[rev-vdW-DF2//r2SCAN+rVV10] β-Si3N4(0001) surface with 6.0 NH2 and 6.0 NH groups per nm², etch step (*N)SiF3 + PF5(g) → *N(PF4) + SiF4(g) (PF5 breaking the last Si-N back bond; once the site has reacted with 2 HF; the site also has a dative bond), 1.50 nm^2 surface supercell (remark: not checked against measurements; other bonds change too; the by-product is still bonded; the reference surface relaxed to a lower form): ΔE_rxn (separated reactants → adsorbed products, before desorption) = 0.04 eV, ΔE_des of the gaseous product = -0.14 eV
[rev-vdW-DF2] CH3CH2CH2CH2(ads) on NiSi(111) with Ni/Si termination: Bader net charge Q_ads = -0.61 e, work function change upon adsorption at one adsorbate per 1.16 nm² = -0.39 eV, maximum harmonic vibrational wavenumber of the adsorbate = 3003 1/cm
[ωB97X-D3(BJ)] gaseous Pd(PMe3), name: (trimethylphosphine)palladium: zero point energy (ZPE) = 3.135 eV
[DD-RSH-CAM] wurtzite BeO, Li_i defect (remark: a lower state may be missing; the host's gap may be too wide; this method missed its lab check): (+/0) CTL above the VBM = 10.04 eV, (+/0) CTL below the CBM = 1.63 eV
[ωB97M-V/SMD//B3LYP-D4] second intermediate in the aqueous cleavage of the Si-N bond of Si(NHSiH3)2F-NHSiH3 (a cluster model of silicon nitride) by NH2OH (by its O), 3 further explicit waters, etchant at 1 mol/L, associative path; at this point: adduct: Wiberg bond index of the Si–N bond to the leaving group = 0.79, intrinsic atomic orbital (IAO) charge on the Si center = 1.78 e, net atomic charge of the leaving N from IAO population analysis = -1.16 e, Wiberg bond order of the new Si–O bond = 0.54
[r2SCAN+rVV10] hydrogenated amorphous carbon (a-C:H) with 36% H (modelled as C96H54), reaction C=C + HF → C(F)-CH of one molecule with one C=C bond, at one 1.34 Å bond picked for a low transition state, with the attacked C bonded to 3 C, and the double bond's other C to 1 H and 2 C at angles of 116° and 128° to the bond (remark: this method missed its lab check on reaction energies; the glass is a bond-switching model): reaction free energy (25 °C, 1 bar of each gas) = -0.28 eV, reaction free energy (400 °C, 1 bar of each gas) = 0.33 eV, reaction free energy (900 °C, 1 bar of each gas) = 1.14 eV
[B2GP-PLYP-D3(BJ)//ωB97X-D3(BJ)] the gas-phase ion-pair formation e⁻ + InH3(PH3) → InH2(PH3)⁺ + H⁻ + e⁻ (remark: not checked against measurements): thermodynamic threshold energy at 0 K = 8.28 eV
[r2SCAN+rVV10] clean tungsten (110) surface, full inhibitor layer of ethanethiol (bound by EtSH → C2H5S* + ½ H2), 6.1 molecules per nm² in a 1.48 nm² surface cell (remark: the full layer's count is a toss-up): work function = 2.93 eV
[optB88-vdW//rev-vdW-DF2] an adlayer of atomic F on Hf/N-terminated HfN(100), 1.03 nm² cell (remark: not checked against measurements; the surface itself rearranges; the program warned about an electronic state; may be far too high, as forms that rebuild the surface were set aside): adsorbate formation energy averaged over the layer, 19.5 nm⁻², with the chemical potential set by F2(g) = -4.29 eV
[CCSD(T)//PBE0-D3(BJ)] the gas-phase reaction SiCl3OC(CH3)(CHC(CH3)(O)) → SiCl3OC(CH3)(CHCO) + CH3 (remark: not checked against measurements): reaction enthalpy at 298 K = 370.7 kJ/mol
[r2SCAN+rVV10] monoclinic (P21/c) ZrO2 with uncompensated vacancies on 1.56% of the O sites, clamped to the polar phase's (001) plane at +2% biaxial strain, in its own lowest orientation, Zr32O63 cell: calculated density = 5.778 g/cm³, effective infrared-active mode frequency = 354 1/cm
[rev-vdW-DF2] H-covered 3C-SiC(001)-2×1, band of the Si-H stretch of SiH bonded to two C and Si (2 modes per cell) at the reacting site before the step CH3(g) + H* → CH4(g) (at a surface Si atom), 1.5 nm² cell: average length of the stretching bonds = 1.497 Å
[rev-vdW-DF2] free-standing 1T-HfS2 monolayer with Bi at the S site (remark: a lower bound, as the guest's own compounds aren't counted; not checked against measurements): uncharged-defect formation energy (Hf-rich, μ_Bi from solid Bi) = 1.11 eV, uncharged-defect formation energy (S-rich, μ_Bi from solid Bi) = 3.47 eV
[r²SCAN] amorphous phase of InGaZnO4 (270 K/ps quench), In atom (bonded to 5 O; 3.11 Å from the defect) at an O vacancy holding one H (charge +1; as H on metal; the missing O was bonded to 2 In and 1 Ga; nearest metals Ga at 1.9 Å, In at 2.3 Å, In at 2.6 Å, Zn at 2.8 Å and In at 3.1 Å) (remark: not checked against measurements; a learned potential made the glass; without the cell's charged background, about 0.2 eV higher per unit of positive charge; with the core hole its sign may differ): initial-state contribution to the In 1s binding energy shift from the average over In atoms in the defect-free film = 0.46 eV, initial-state chemical shift of the In 1s XPS binding energy from the same atom's defect-free value = 0.39 eV
[r2SCAN+rVV10//rev-vdW-DF2] reaction AlCpCl* → Al(Cp)* + Cl* on Al-terminated Al3Ti(110) (remark: this method puts whole depositions too far uphill): reaction energy at infinite separation of the adsorbed species = 0.20 eV
[scalar-relativistic CCSD(T)] an isolated pair of neutral Kr atoms, lowest electronic state found, head-on collision, by centre-of-mass energy (remark: the same calculation in r2SCAN missed its lab check on noble gases' repulsion below 80 eV): distance of closest approach at 1000 eV = 0.624 Å
[PBEsol] baddeleyite-type HfO2, V_O-N_O complex, in the most stable geometry along its diffusion pathway (remark: a rival form or path lies close; not checked against measurements): relaxation volume for q = -1, EF at the VBM = 1.7 Å3, relaxation volume in charge state -1 with the Fermi level at the conduction band minimum = 0.2 Å3
[r2SCAN+rVV10] amorphous SiOCN with 11% H (modelled as Si40O40N18C10H14), reaction Si-N + HF → Si-F + H-N of one molecule with one Si-N bond, at one 1.72 Å bond picked as typical, with the attacked Si bonded to 2 O and 2 N, and the leaving N to 3 Si at angles of 118° and 118° to the bond, in the product (remark: the glass is a bond-switching model; the attacked bond doesn't fully break): net atomic charge on the attacked Si (Bader) = 3.21 e, Bader charge on the leaving N atom = -2.05 e, Bader charge on the F atom of the molecule = -0.87 e, QTAIM charge of the transferred H atom = 0.48 e
[a collision-limit estimate on r2SCAN-D4//PBE0-D3(BJ)] gas-phase reaction NiI → Ni + I (remark: not checked against measurements; spin-orbit coupling is treated only roughly; a ground state's spin is unsure): upper bound on log10(k∞/s⁻¹) at 200 °C = -14.7, upper bound on log10(k∞/s⁻¹) at 300 °C = -9.6, upper bound on log10(k∞/s⁻¹) at 400 °C = -6.0
[r²SCAN] amorphous In-Ga-Zn oxide (In:Ga:Zn = 1:2:1), O atom (bonded to 2 In and 1 Ga; 2.96 Å from the defect) at interstitial H (charge -1; as a hydroxyl; nearest metals In at 2.5 Å, In at 2.6 Å, In at 2.6 Å, Ga at 2.9 Å and In at 3.0 Å) (remark: not checked against measurements; a learned potential made the glass; it may ionize in a larger cell; metals trap two of the electrons, and in HSE06 such forms are almost never as stable as charge +1; includes a lasting rearrangement of the glass; without the cell's charged background, about 0.2 eV higher per unit of positive charge; with the core hole its sign may differ): initial-state contribution to the O 1s binding energy shift from the average over O atoms in the defect-free film = -0.56 eV, initial-state chemical shift of the O 1s XPS binding energy from the same atom's defect-free value = -0.19 eV
[r2SCAN+rVV10] adsorbate-free Ru(0001), surface Ru atom (bonded to H and 9 Ru; level with the adsorbate-free surface's top heavy atom; one of 2 alike) beside reacted RuCp2 (split into C10H9Ru (on Ru) and H (on Ru)), adsorbate coverage of 0.99 per nm² (remark: other products may be lower): ruthenium–hydrogen bond length = 1.88 Å, Ru-Ru bond length (min) = 2.57 Å, largest bonded Ru–Ru distance = 2.75 Å
[r²SCAN] P segregated at the Σ3 (112)[1-10] symmetric tilt grain boundary in fcc Ir, substitutional at the most compressed Ir site, one solute per 0.72 nm² (remark: this method missed its lab check): solute binding energy relative to a substitutional site in bulk Ir, negative if bound = -0.23 eV
[r2SCAN+rVV10] anatase TiO2 with 2 In for Ti and 1 O vacancy in 24 formula units, lowest arrangement found, stress-free, space group Pmm2 (remark: not checked against measurements): O weight at the valence band maximum (VBM) = 0.96, Ti weight at the conduction band minimum (CBM) = 0.97
[CCSD(T)//PBE0-D3(BJ)] gas-phase reaction SiH3I → SiH3 + I: bond-breaking enthalpy at 298 K = 303.2 kJ/mol